compound  functional  computed smallest valence-to-conduction band gap at the same k-point [eV]  expt.
cubic Mg2Si  GW (G₀W₀@PBE)  2.460  smallest direct gap 2.27 eV (antifluorite, E0 transition at k = 0, tentative assignment, electroreflectance)